{"compound": "HgZn2Te3", "space_group": "Cc", "method": "r2SCAN+rVV10 and r2SCAN", "remark": "signs depend on the cell's orientation", "piezoelectric strain coefficient (d11) [pC/N]": -0.5, "piezoelectric strain coefficient (d12) [pC/N]": 0.3, "piezoelectric strain coefficient (d13) [pC/N]": 0.1, "piezoelectric strain coefficient (d15) [pC/N]": -0.9, "piezoelectric strain coefficient (d24) [pC/N]": -1.8, "piezoelectric strain coefficient (d26) [pC/N]": 0.7}
{"compound": "triclinic MgGa2Te2Se2", "space_group": "P1", "method": "r2SCAN+rVV10 and r2SCAN", "remark": "signs depend on the cell's orientation", "piezoelectric strain coefficient (d21) [pC/N]": -0.9, "piezoelectric strain coefficient (d22) [pC/N]": 1.6, "piezoelectric strain coefficient (d23) [pC/N]": -0.4, "piezoelectric strain coefficient (d24) [pC/N]": -0.2, "piezoelectric strain coefficient (d25) [pC/N]": -3.1, "piezoelectric strain coefficient (d26) [pC/N]": 0.7}
{"compound": "ZnMnSnO4", "space_group": "P4122", "method": "r2SCAN+U and HSE06", "remark": "signs depend on the cell's orientation", "piezoelectric strain coefficient (d14) [pC/N]": 1.4}
{"compound": "Ho(CH3ON)2(HCO2)3", "space_group": "C2", "method": "r2SCAN", "remark": "signs depend on the cell's orientation", "piezoelectric strain coefficient (d14) [pC/N]": -4.3, "piezoelectric strain coefficient (d16) [pC/N]": 0.6, "piezoelectric strain coefficient (d21) [pC/N]": 0.7, "piezoelectric strain coefficient (d22) [pC/N]": -5.9, "piezoelectric strain coefficient (d23) [pC/N]": 0.7, "piezoelectric strain coefficient (d25) [pC/N]": -8.1}
{"compound": "monoclinic LaGaSe2", "space_group": "Cm", "method": "r2SCAN+rVV10 and r2SCAN", "remark": "signs depend on the cell's orientation", "piezoelectric strain coefficient (d11) [pC/N]": 0.4, "piezoelectric strain coefficient (d12) [pC/N]": -0.7, "piezoelectric strain coefficient (d13) [pC/N]": -0.4, "piezoelectric strain coefficient (d15) [pC/N]": 3.1, "piezoelectric strain coefficient (d24) [pC/N]": -8.4, "piezoelectric strain coefficient (d26) [pC/N]": 0.4}
{"compound": "SnNbO4", "space_group": "Cm", "method": "r2SCAN", "remark": "signs depend on the cell's orientation", "piezoelectric strain coefficient (d11) [pC/N]": -6.0, "piezoelectric strain coefficient (d12) [pC/N]": 6.3, "piezoelectric strain coefficient (d13) [pC/N]": 6.1, "piezoelectric strain coefficient (d15) [pC/N]": 0.2, "piezoelectric strain coefficient (d24) [pC/N]": 25.0, "piezoelectric strain coefficient (d26) [pC/N]": 8.3}
{"compound": "CoCr2Se3S", "space_group": "Cm", "method": "r2SCAN and HSE06", "remark": "signs depend on the cell's orientation", "piezoelectric strain coefficient (d11) [pC/N]": 0.0, "piezoelectric strain coefficient (d12) [pC/N]": -0.9, "piezoelectric strain coefficient (d13) [pC/N]": 0.8, "piezoelectric strain coefficient (d15) [pC/N]": 1.7, "piezoelectric strain coefficient (d24) [pC/N]": 0.1, "piezoelectric strain coefficient (d26) [pC/N]": 0.6}
{"compound": "rhombohedral ZnIn2GeO6", "space_group": "R3", "method": "r2SCAN", "remark": "signs depend on the cell's orientation", "piezoelectric strain coefficient (d11) [pC/N]": -2.7, "piezoelectric strain coefficient (d14) [pC/N]": 5.6, "piezoelectric strain coefficient (d15) [pC/N]": -12.9, "piezoelectric strain coefficient (d22) [pC/N]": -2.4, "piezoelectric strain coefficient (d31) [pC/N]": -1.8, "piezoelectric strain coefficient (d33) [pC/N]": -12.4}
{"compound": "YBiMg2O6", "space_group": "R3", "method": "r2SCAN", "remark": "signs depend on the cell's orientation", "piezoelectric strain coefficient (d11) [pC/N]": -2.3, "piezoelectric strain coefficient (d14) [pC/N]": 0.3, "piezoelectric strain coefficient (d15) [pC/N]": -0.7, "piezoelectric strain coefficient (d22) [pC/N]": 0.9, "piezoelectric strain coefficient (d31) [pC/N]": -0.4, "piezoelectric strain coefficient (d33) [pC/N]": -6.2}
{"compound": "orthorhombic TbBS3", "space_group": "Pna21", "method": "r2SCAN", "remark": "signs depend on the cell's orientation", "piezoelectric strain coefficient (d15) [pC/N]": -7.4, "piezoelectric strain coefficient (d24) [pC/N]": -3.4, "piezoelectric strain coefficient (d31) [pC/N]": -0.4, "piezoelectric strain coefficient (d32) [pC/N]": -2.6, "piezoelectric strain coefficient (d33) [pC/N]": 0.3}
{"compound": "Zn2OSe", "space_group": "I-42d", "method": "r2SCAN", "remark": "signs depend on the cell's orientation", "piezoelectric strain coefficient (d14) [pC/N]": -6.0, "piezoelectric strain coefficient (d36) [pC/N]": -6.3}
{"compound": "monoclinic As2P", "space_group": "Cm", "method": "r2SCAN+rVV10 and r2SCAN", "remark": "signs depend on the cell's orientation", "piezoelectric strain coefficient (d11) [pC/N]": -2.8, "piezoelectric strain coefficient (d12) [pC/N]": 0.3, "piezoelectric strain coefficient (d13) [pC/N]": 0.1, "piezoelectric strain coefficient (d15) [pC/N]": 4.0, "piezoelectric strain coefficient (d24) [pC/N]": 0.7, "piezoelectric strain coefficient (d26) [pC/N]": -4.1}
{"compound": "orthorhombic CdSiAsP", "space_group": "I212121", "method": "r2SCAN", "remark": "signs depend on the cell's orientation", "piezoelectric strain coefficient (d14) [pC/N]": -3.0, "piezoelectric strain coefficient (d25) [pC/N]": -3.1, "piezoelectric strain coefficient (d36) [pC/N]": 1.2}
{"compound": "monoclinic Y4Al4O11", "space_group": "Pm", "method": "r2SCAN", "remark": "signs depend on the cell's orientation", "piezoelectric strain coefficient (d11) [pC/N]": 0.3, "piezoelectric strain coefficient (d12) [pC/N]": 0.0, "piezoelectric strain coefficient (d13) [pC/N]": 1.1, "piezoelectric strain coefficient (d15) [pC/N]": 3.5, "piezoelectric strain coefficient (d24) [pC/N]": 1.7, "piezoelectric strain coefficient (d26) [pC/N]": -2.4}
{"compound": "wurtz-kesterite Ag2FeSiS4", "method": "r2SCAN and HSE06", "remark": "signs depend on the cell's orientation", "piezoelectric strain coefficient (d11) [pC/N]": -6.7, "piezoelectric strain coefficient (d12) [pC/N]": 5.0, "piezoelectric strain coefficient (d13) [pC/N]": 2.9, "piezoelectric strain coefficient (d15) [pC/N]": 0.3, "piezoelectric strain coefficient (d24) [pC/N]": 2.3, "piezoelectric strain coefficient (d26) [pC/N]": 8.4}
{"compound": "trigonal LaSc3(BO3)4", "method": "r2SCAN", "remark": "signs depend on the cell's orientation", "piezoelectric strain coefficient (d11) [pC/N]": -15.5, "piezoelectric strain coefficient (d14) [pC/N]": 33.2}
{"compound": "CuAu-ordered CuAlSe2", "space_group": "P-4m2", "method": "r2SCAN+rVV10 and r2SCAN", "remark": "signs depend on the cell's orientation", "piezoelectric strain coefficient (d15) [pC/N]": 2.1, "piezoelectric strain coefficient (d31) [pC/N]": 0.3}
{"compound": "Zr3GeO8", "space_group": "I-42m", "method": "r2SCAN", "remark": "signs depend on the cell's orientation", "piezoelectric strain coefficient (d14) [pC/N]": 78.9, "piezoelectric strain coefficient (d36) [pC/N]": 6.3}
{"compound": "rhombohedral Ca2CoWO6", "space_group": "R3", "method": "r2SCAN+U and HSE06", "remark": "signs depend on the cell's orientation", "piezoelectric strain coefficient (d11) [pC/N]": -0.1, "piezoelectric strain coefficient (d14) [pC/N]": -0.5, "piezoelectric strain coefficient (d15) [pC/N]": 7.2, "piezoelectric strain coefficient (d22) [pC/N]": 0.6, "piezoelectric strain coefficient (d31) [pC/N]": -7.7, "piezoelectric strain coefficient (d33) [pC/N]": 40.0}
{"compound": "monoclinic GdY15O24", "space_group": "C2", "method": "r2SCAN and HSE06", "remark": "signs depend on the cell's orientation", "piezoelectric strain coefficient (d34) [pC/N]": 0.1, "piezoelectric strain coefficient (d36) [pC/N]": 0.0}
{"compound": "Zn5In2S8", "space_group": "I-4m2", "method": "r2SCAN", "remark": "signs depend on the cell's orientation", "piezoelectric strain coefficient (d15) [pC/N]": 3.3, "piezoelectric strain coefficient (d31) [pC/N]": 1.7}
{"compound": "triclinic PdSi3P2", "space_group": "P1", "method": "r2SCAN", "remark": "signs depend on the cell's orientation", "piezoelectric strain coefficient (d21) [pC/N]": 1.5, "piezoelectric strain coefficient (d22) [pC/N]": -3.4, "piezoelectric strain coefficient (d23) [pC/N]": 0.9, "piezoelectric strain coefficient (d24) [pC/N]": 0.6, "piezoelectric strain coefficient (d25) [pC/N]": -1.2, "piezoelectric strain coefficient (d26) [pC/N]": 2.1}
{"compound": "tetragonal AgGaGeO4", "space_group": "I-4", "method": "r2SCAN", "remark": "signs depend on the cell's orientation", "piezoelectric strain coefficient (d14) [pC/N]": -7.4, "piezoelectric strain coefficient (d15) [pC/N]": -6.7, "piezoelectric strain coefficient (d31) [pC/N]": -4.7, "piezoelectric strain coefficient (d36) [pC/N]": -14.2}
{"compound": "orthorhombic CuAlTeS", "space_group": "I212121", "method": "r2SCAN", "remark": "signs depend on the cell's orientation", "piezoelectric strain coefficient (d14) [pC/N]": -0.9, "piezoelectric strain coefficient (d25) [pC/N]": -0.5, "piezoelectric strain coefficient (d36) [pC/N]": -0.8}